Q: What does r2SCAN+rVV10 give for the etch step (*O)HfF3 + HF(g) + H2O(g) → *OH + HfF4(g) + H2O(g) (HF breaking the last Hf-O back bond, with H2O as the proton's relay; once the site has reacted with 2 HF; Hf in place of the reacting Si atom; the site also has a dative bond to *OH) on single-silanol-terminated (101) surface of α-cristobalite SiO2 with a hydroxyl density of 4.9 nm⁻² (1.63 nm² surface cell) (remark: a lower adsorbed state, with the proton already passed, may exist; the reference surface relaxed to a lower form)?
A: The zero-point correction to the co-adsorption energy of both molecules before reaction is 0.20 eV.

Task: estimate the r2SCAN+rVV10 result for the etch step *HfF2 + *O + HF(g) + HF(g) → *HfF2-F + *O-H + HF(g) (HF splitting its H-F bond over HfF2 and O, with a second HF as the proton's relay) on fluorinated monoclinic HfO2(001), with 7.6 bridging F per nm² (1.06 nm² cell) (remark: the surface is metastable, as it has a lower form).
Answer: zero-point correction to the co-adsorption energy of both molecules before reaction 0.17 eV and zero-point correction to the reaction energy (from the separated reactants to the separated products) 0.10 eV

Task: estimate the r2SCAN+rVV10 result for the etch step (*Si)(*SiH)2SiH + HF(g) + H2O(g) → (*SiH)2SiHF + *SiH + H2O(g) (HF breaking the Si-Si back bond, with H2O as the proton's relay) on Si(110) surface with each topmost Si atom bonded to one H atom (1.25 nm² surface cell).
Answer: zero-point correction to the co-adsorption energy of both molecules before reaction 0.14 eV and zero-point correction to the reaction energy (from the separated reactants to the separated products) 0.03 eV

Q: What does r2SCAN+rVV10 give for the etch step *Al + *OH + HF(g) + HF(g) → *Al-F + HF(g) + H2O(g) (HF turning OH into H2O, with a second HF as the proton's relay) on AlN(0001) (top-layer Al sites: 75% Al-OH, 25% Al-H2O) (1.00 nm² surface cell) (remark: other bonds change too; the polar slab has an unscreened field; the surface is metastable, as it has a lower form)?
A: The zero-point correction to the co-adsorption energy of both molecules before reaction is 0.15 eV and the zero-point correction to the reaction energy (from the separated reactants to the separated products) is 0.00 eV.

Q: What does r2SCAN+rVV10 give for the etch step *AlCl + *O + HF(g) + HF(g) → *AlCl-F + *O-H + HF(g) (HF splitting its H-F bond over AlCl and O, with a second HF as the proton's relay) on chlorinated (0001) face of α-phase Al2O3 with surface densities of 5.1 nm⁻² for terminal Cl and 5.1 nm⁻² for μ-OH (1.37 nm² surface cell)?
A: The zero-point correction to the co-adsorption energy of both molecules before reaction is 0.13 eV and the zero-point correction to the reaction energy (from the separated reactants to the separated products) is 0.12 eV.

Task: estimate the r2SCAN+rVV10 result for the etch step (*N)3SiF + HF(g) + NH3(g) → (*N)2SiF2 + *NH + NH3(g) (HF breaking the Si-N back bond, with NH3 as the proton's relay) on amorphous Si3N4 substrate covered with NH2 at 4.3 per nm² and NH at 4.3 per nm² (Si center, neighbors before reaction F (1.60 Å), N (1.73 Å), N (1.76 Å) and N (1.78 Å), scission of the 1.73 Å bond, 1.16 nm² cell) (remark: one patch of a glass that a learned potential made; one site of one small amorphous model; the surface is metastable, as it has a lower form).
Answer: zero-point correction to the co-adsorption energy of both molecules before reaction 0.15 eV